Formula; Symmetry; Case; Method; Volume [Å3/atom]
BeMn3; I4/mmm; -; DFT (r2SCAN); 12.0
O7RuV2; I-42d; -; r2SCAN+rVV10; 14.0
LaMo3N5; Pbcm; no spin; DFT (r2SCAN); 12.2
Ca2RuH6; Fm-3m; -; r2SCANh; 10.3
C3CoFeGeTa2Ti; P4mm; -; DFT (r2SCAN); 11.3
NiO2; P42/mnm; -; DFT (r2SCAN); 8.7
BiNaO4Sr; P4_122; -; hybrid DFT (HSE06); 16.8
Ga2Mg3O4; P2_1/m; -; DFT (r2SCAN); 11.1
GeLiSe; P-3m1; -; DFT (PBEsol); 22.2
WZr; R-3m; -; DFT (r2SCAN); 19.3
In4B; C2/m; -; DFT (r2SCAN); 22.7
AgGeRu2; P1; -; DFT (r2SCAN); 14.9
O6PtSi2; P-1; -; DFT (r2SCAN); 13.6
As2Cs2SV2; Cmmm; -; r2SCAN+rVV10; 26.9
Pt2MnAl; I4/mmm; -; DFT (r2SCAN); 14.5
ORhSe; Pnma; -; r2SCAN+rVV10; 15.2
Ba2O3; C2/m; -; DFT (r2SCAN); 18.6
In3N2Sr2; C2/m; -; DFT (r2SCAN); 22.1
GeIr6; C2/m; -; DFT (r2SCAN); 14.7
C2In4Ni; P-3; -; DFT (r2SCAN); 19.2
MoN2 (molybdenum dinitride); P6_3/mmc; -; DFT (r2SCAN); 9.4
Cu3MnTc4O12; Im-3; -; r2SCAN+U+rVV10; 10.4
AsO6Sc3; P-3m1; -; r2SCAN+rVV10; 12.4
SiSe (silicon monoselenide); Pnma; -; r2SCAN+rVV10; 21.9